compound	symmetry	system	functional	remark	result
pyrochlore Mn$_2$O$_7$Y$_2$	-	-	DFT-PBEsol	-	effective mass of electrons 0.86 mₑ
O$_6$RuSnSr$_2$	I4/m	-0.8% uniaxial strain along [001]	DFT-PBEsol	-	N(E) within ~0.2 eV of E$_F$ 0.483 states/eV per atom; DOS spin polarization near E$_F$ -99.53 %; largest on-site spin moment 1.376 μB; strain energy 0.626 meV per atom; uniaxial stress (+ tensile, − compressive) -2.011 GPa
CrO$_6$Pb$_2$Re	Fm$\bar{3}$m	-	DFT-PBE	doubtful	N(E) within ~0.2 eV of E$_F$ 0.239 states/eV per atom; DOS spin polarization near E$_F$ -99.71 %; largest on-site spin moment 2.014 μB
ordered Ga$_{0.75}$Al$_{0.25}$Sb	R3m	-	DFT-PBE	-	volume per atom 30.5 Å³ per atom
CdMgTe$_4$Zn$_2$	Cm	+2.25% biaxial strain in the (001) plane	PBE+D3(BJ)	-	hole eff. mass (directional harmonic avg.) 0.240 mₑ; strain energy 5.101 meV per atom; mean in-plane stress σ$_∥$ (positive = tensile) 1.174 GPa
Ca$_3$Ga	Fm$\bar{3}$m	-	r2SCAN+D4	-	calculated energy band gap 0.00 eV
YAs	Fm-3m	on the lattice of YSb	DFT-PBE	-	bulk modulus B 33 GPa
GeO$_6$Si$_2$	C2	-	rigid-ion Morse (force field)	-	volume per atom 13.7 Å³ per atom
HfS$_3$Se$_7$Ti$_4$	P3m1	-1.2% biaxial strain in the (0001) plane	r2SCAN+D3(BJ)	-	ε$_{zz}$ (z normal to the (0001) plane) 0.636 %
ordered Nb$_{0.5}$Ta$_{0.5}$Al$_3$	P4/mmm	at 16 GPa	optB86b-vdW	-	volume per atom 14.3 Å³ per atom
zinc-blende copper(I) chloride	-	+4.5% uniaxial strain along [110], other dimensions held	DFT-PBE	-	mean nearest-neighbour (NN) spacing 2.379 Å; shortest Cl nearest-neighbour distance 2.379 Å; longest Cl–X distance (X = first-shell neighbor) 2.394 Å
Pb2ZrTiO6	P4/mmm	started as Pmmm	DFT-r2SCAN	-	volume per atom 13.4 Å³ per atom